ordered Ba<sub>0.5</sub>Sr<sub>0.5</sub>ZrO<sub>3</sub> in Fm-3m / PBEsol (remark: without LO-TO splitting) / highest optical phonon frequency at Γ: 824 cm⁻¹
ordered Hf<sub>0.5</sub>Zr<sub>0.5</sub>O<sub>2</sub> in P-4m2, +2.4% biaxial strain in the (100) plane / PBE / E(ε) − E(0): 8.545 meV per atom / mean in-plane stress (negative in compression): 4.759 GPa
Ga<sub>3</sub>Li in Pm-3m / rev-vdW-DF2 / mean atomic volume: 16.6 Å³ per atom
Pt3Zn3As2 in Pmm2 / PBEsol / E<sub>f</sub>: -0.16 eV atom⁻¹
Pt<sub>5</sub>B in I4/mmm / PET-OMat-S (machine-learned potential) / lowest ω<sub>opt</sub>(Γ) (< 0 if imaginary): 20.26 cm⁻¹
SnGe3 in P63mc / r2SCAN / lowest ω<sub>opt</sub>(Γ) (< 0 if imaginary): 41.50 cm⁻¹
nickeline (nickel arsenide), started as P63/mmc / r2SCAN / density of states within about 0.2 eV of the Fermi energy: 0.490 states/eV per atom
ordered AlSb<sub>0.6</sub>As<sub>0.4</sub> in I-4m2 / LAK (remark: doubtful: it includes the strain energy of another functional's geometry) / E<sub>f</sub>: -0.34 eV atom⁻¹